an O vacancy near the interface of amorphous Al2O3 on amorphous InGaZnO4 (3.9 Å into the amorphous InGaZnO4 from interface 2, at a site bonded to 3 Ga + 1 Zn) was studied in DFT-HSE06 (remark: one site in one model), where its net spin moment (charge state +1) equals 1 μB, its shortest distance across the vacancy, Ga-Zn (charge state +1) equals 2.78 Å and its largest Hirshfeld spin of one atom, on Ga (charge state +1) equals 0.27 μB.

substitutional Se on the Zr site in freestanding 1T-ZrSe2 monolayer was studied in DFT-HSE06 (remark: such sites, shapes and spins missed their lab check), where its net spin moment (charge +2) equals 0.0 μB, its net spin moment (charge 0) equals 0.0 μB, its net spin moment (charge -1) equals 1 μB and its net spin moment (charge -2) equals 0.0 μB.

C_Si + H near the 4H-SiC/SiO2 interface (polar faces) (d = 3.2 Å into 4H-SiC, interface 1: SiO2/Si-face 4H-SiC(0001)) was studied in DFT-HSE06 (remark: one site in one model), where its net spin moment (charge state -1) equals 0.00 μB.

Nb_Mo in free-standing monolayer Janus 2H-MoSSe was studied in DFT-HSE06 (remark: the spin is unsure; such sites, shapes and spins missed their lab check), where its net spin moment (charge +1) equals 2 μB.

a single O atom on a freestanding h-BN monolayer with one N vacancy (penetration transition state, optimized defect has two distinct faces, one denoted upper) was studied in HSE06-D3(BJ) on r2SCAN+rVV10 geometries, where its net spin moment equals 1 μB and its computed gap between the filled and empty levels at Γ (in a periodic sheet of 71 atoms) equals 0.92 eV.

Within DFT-HSE06, an O vacancy near the Al2O3/4H-SiC(0001) interface (0.5 Å into the amorphous Al2O3 from interface 2, the C face, (000-1), of 4H-SiC against Al2O3, at a site bonded to 1 Al + 1 C) (remark: one site in one model) is found to have a net spin moment (charge state 0) of 0.00 μB and a shortest distance across the vacancy, C-Al (charge state 0) of 2.09 Å.

Within DFT-HSE06, an O vacancy with added N near the interface of amorphous Al2O3 on amorphous InGa3Zn2O8 (0.4 Å into the amorphous Al2O3 from interface 2) (remark: one site in one model) is found to have a net spin moment (charge state -1) of 0.00 μB, a length of the N atom's shortest bond, to Al (charge state -1) of 1.803 Å and an intrinsic atomic orbital (IAO) charge of the N atom (charge state -1) of -1.06 e.

one N2 molecule on free-standing pristine hexagonal bilayer SiO2 (in its physisorption well) was studied in r2SCAN+rVV10, where its net spin moment equals 0.00 μB.

an O dangling bond (backed by one Si) near the interface of SiO2 on Si(001) under 1.5% biaxial compression (distance from interface 1 into the amorphous SiO2: 5.4 Å) was studied in DFT-HSE06 (remark: one site in one model), where its net spin moment (charge state -1) equals 0.00 μB, its length of the O atom's shortest bond, to Si (charge state -1) equals 1.531 Å and its intrinsic atomic orbital (IAO) charge of the O atom (charge state -1) equals -1.06 e.

an O vacancy with added 2 H near the interface of amorphous Al2O3 on amorphous InGaZn4O7 (6.4 Å into the amorphous InGaZn4O7 from interface 1) was studied in DFT-HSE06 (remark: one site in one model; the passivant doesn't stay bonded at the defect), where its net spin moment (charge state +4) equals 0.00 μB.

Within DFT-HSE06, near-interface Sn_In plus H in an a-HfO2/a-In3GaZn2O8 stack (distance from interface 1 into the amorphous In3GaZn2O8: 1.5 Å) (remark: one site in one model) is found to have a net spin moment (charge state +1) of 1 μB and a largest Hirshfeld spin of one atom, on Sn (charge state +1) of 0.38 μB.

Within DFT-HSE06, Ti on Mo's site beside a vacancy of Te in free-standing monolayer 2H-MoTe2 (remark: may be a broken-symmetry spin state; such sites, shapes and spins missed their lab check) is found to have a net spin moment (charge 0) of 2 μB.

an adatom of Ni on free-standing monolayer 1T-PtSe2 was studied in DFT-HSE06 (remark: such sites, shapes and spins missed their lab check), where its net spin moment (charge +2) equals 2 μB, its distance from the Ni atom to its nearest neighbour, Se (charge +2) equals 2.41 Å, its height of the Ni atom above the sheet's outer atomic plane (charge +2) equals 1.27 Å, its Bader charge of the Ni atom (charge +2) equals 0.78 e, its net spin moment (charge +1) equals 1 μB and its distance from the Ni atom to its nearest neighbour, Se (charge +1) equals 2.44 Å.

Within DFT-HSE06, an O vacancy near the interface of monoclinic HfO2(001) on amorphous SiO2 (1.5 Å into the monoclinic HfO2 from interface 1, at a site bonded to 3 Hf) (remark: one site in one model) is found to have a net spin moment (charge state -1) of 1 μB, a shortest distance across the vacancy, Hf-Hf (charge state -1) of 3.24 Å and a largest Hirshfeld spin of one atom, on Hf (charge state -1) of 0.66 μB.

substitutional N on the Se site in freestanding 1T-SnSe2 monolayer was studied in DFT-HSE06 (remark: such sites, shapes and spins missed their lab check), where its net spin moment (charge +2) equals 1 μB, its distance from the N atom to its nearest neighbour, Se (charge +2) equals 1.79 Å, its Bader charge of the N atom (charge +2) equals -1.23 e, its net spin moment (charge +1) equals 0.0 μB, its distance from the N atom to its nearest neighbour, Se (charge +1) equals 1.85 Å and its Bader charge of the N atom (charge +1) equals -1.30 e.

a near-interface Si vacancy in a pseudomorphic Si0.75Ge0.25/Si(001) heterostructure (z = 0.7 Å into Si0.75Ge0.25, with z = 0 at interface 1, site surrounded by 1 Ge and 3 Si nearest neighbours) was studied in DFT-HSE06 (remark: one site in one model), where its net spin moment (charge state -2) equals 0.00 μB and its shortest distance across the vacancy, Si-Si (charge state -2) equals 2.59 Å.

C in place of O with additional H near the interface of amorphous SiO2 atop amorphous InGaZnO4 in model 2 (distance from interface 1 into the amorphous SiO2: 1.7 Å) was studied in DFT-HSE06 (remark: one site in one model; the passivant doesn't stay bonded at the defect), where its net spin moment (charge state +3) equals 0.00 μB.

an O dangling bond (backed by one Si) near the interface of amorphous SiO2 on monolayer MoS2 (distance from interface 1 into the amorphous SiO2: 0.5 Å) was studied in HSE06+D3(BJ) (remark: one site in one model), where its net spin moment (charge state 0) equals 1 μB, its length of the O atom's shortest bond, to Si (charge state 0) equals 1.613 Å, its intrinsic atomic orbital (IAO) charge of the O atom (charge state 0) equals -0.82 e and its largest Hirshfeld spin of one atom, on O (charge state 0) equals 0.37 μB.

an O vacancy with added NH near the interface of amorphous HfO2 on amorphous In2O3 (0.6 Å into the amorphous In2O3 from interface 1) was studied in DFT-HSE06 (remark: one site in one model), where its net spin moment (charge state 0) equals 0.00 μB.

an adatom of H on free-standing monolayer WS2 (2H) under 4% biaxial tension was studied in DFT-HSE06 (remark: the same atoms are lower as another defect; such sites, shapes and spins missed their lab check), where its net spin moment (charge +1) equals 0.0 μB, its distance from the H atom to its nearest neighbour, S (charge +1) equals 1.35 Å, its height of the H atom above the sheet's outer atomic plane (charge +1) equals 1.23 Å, its Bader charge of the H atom (charge +1) equals 0.10 e, its net spin moment (charge -1) equals 0.0 μB and its distance from the H atom to its nearest neighbour, S (charge -1) equals 1.40 Å.

Within DFT-HSE06, O vacancy in the vicinity of the a-In3GaZn2O8/a-Al2O3 interface (d = 0.1 Å from interface 1 into a-In3GaZn2O8, first shell 1 Al / 1 Ga / 1 In) (remark: one site in one model) is found to have a net spin moment (charge state +2) of 0.00 μB and a shortest distance across the vacancy, Al-In (charge state +2) of 3.11 Å.

Pt-site vacancy in a freestanding monolayer of the 1T polytype of PtS2 was studied in DFT-HSE06 (remark: the spin is unsure; may be a broken-symmetry spin state; such sites, shapes and spins missed their lab check), where its net spin moment (charge +2) equals 0.0 μB.

a Se vacancy near the interface of amorphous HfO2 on monolayer WSe2 (1.6 Å from interface 1 on the monolayer WSe2 side, 3-fold W-coordinated site) was studied in HSE06+D3(BJ) (remark: one site in one model), where its net spin moment (charge state -2) equals 0.00 μB and its shortest distance across the vacancy, W-W (charge state -2) equals 2.86 Å.

a near-interface V_O at the cation-terminated In0.5Ga0.5As(001)/Al2O3 interface (0.8 Å into the amorphous Al2O3 from interface 2, the lower cation-terminated (001) face of In0.5Ga0.5As against Al2O3, at a site bonded to 1 Al + 1 Ga + 1 In) was studied in DFT-HSE06 (remark: one site in one model), where its net spin moment (charge state -2) equals 0.00 μB and its shortest distance across the vacancy, Al-In (charge state -2) equals 2.71 Å.